DFT results

Ti3HfN4 in I4/mmm, boron-on-nitrogen substitution (next to 1 Hf and 5 Ti), on 1 of 16 sublattice sites by PET-OMat-S (machine-learned potential) => substitutional energy 2.39 eV